Calculated properties

formula; symmetry; case; theory; remark; minimum stable defect charge q [e]
monoclinic gallium oxide; -; S atom occupying an O lattice site paired with the Ga self-interstitial; HSE06 hybrid DFT; shallow levels aren't counted; 1
monoclinic hafnium oxide; P21/c; Si atom occupying a Hf lattice site paired with a Ta atom occupying a Hf lattice site; HSE06 hybrid DFT; "some electrons of Si_Hf–Ta_Hf(-3) may be the host's own; shallow levels aren't counted"; -3